DFT results

Ga₆AlAs₆Sb (R3m), (11-20) in-plane biaxial strain of -1.5%; PBEsol; strain-induced change in total energy 4.857 meV atom⁻¹; mean in-plane stress σ∥ (positive = tensile) -2.154 GPa
Ti3SiO (Pm-3m); optB88-vdW; electronic density of states near the Fermi level (within about 0.2 eV) 1.506 states/eV per atom